First-principles data

Formula; Space group; System; Functional; Remark; Result
NiPt; I4/mmm; -; r2SCAN + SOC; -; "magnetic anisotropy constant 0.36 MJ/m³; magnetic anisotropy energy 0.059 meV per magnetic atom"
cubic BaZrO3; Pm-3m; hydrogen interstitial, in the growth regime where the defect forms most readily; r2SCAN with HSE06 band edges; -; formation energy with Fermi level in mid gap 0.80 eV
monoclinic AgCuSb2Se4; C2; -; r2SCAN+rVV10; -; "rms displacement along one axis at 0 K (Ag) 0.054 Å; rms displacement along one axis at 0 K (Cu) 0.056 Å; rms displacement along one axis at 0 K (Sb) 0.044 Å; rms displacement along one axis at 0 K (Se) 0.047 Å"
monoclinic HfO2; -; oxygen–niobium complex (O_i–Nb_Hf); HSE06; Nb_Hf–O_i(+1) is lower with its parts further apart; net spin moment (charge +1) 0 μB